DFT results

1. Dy₂Pt₅Si₂ in P4/mmm: PET-OMat-S (machine-learned potential) (remark: without LO-TO splitting) highest Γ-point phonon frequency 448 cm-1
2. Mn₅W₄ in P-3m1: PET-OMat-S (machine-learned potential) (remark: without LO-TO splitting) highest Γ-point phonon frequency 237 cm-1